Computed values

compound & symmetry & theory & volume [Å^3/atom] \\
\hline
HgCdTe2 & P3m1 & vdW-DF3-opt1 & 30 \\